Computed values

| compound | symmetry | system | theory | remark | electron affinity [eV] |
|---|---|---|---|---|---|
| CsScCdBr<sub>6</sub> | P312 | (11-20) facet, 10.5 Å film | PBEsol | - | 3.96 |
| SnGe<sub>3</sub> | C2 | (100) facet, 16.7 Å film, hydrogen-capped | HISS | doubtful: this k-mesh is coarse for a metal | 3.61 |
| ScSiSe<sub>3</sub> | - | ultrathin sheet | HISS | - | 4.52 |
| CaBiS<sub>2</sub>Cl | C2/m | (100) facet, 19.7 Å film | PBEsol | - | 4.14 |
| Mg2NF | I41/amd | (001) surface, 5.0 Å film | PBEsol | - | 2.54 |
| InAl<sub>2</sub>NP<sub>2</sub> | Imm2 | (100) facet, 5.6 Å film | SG4 | - | 4.38 |
| MgZn4S4Se | Imm2 | (100) surface, 5.8 Å film | PBEsol | - | 3.62 |
| GaAl4AsSb4 | Imm2 | (100) surface, 8.6 Å film | r2SCAN+rVV10 | - | 4.09 |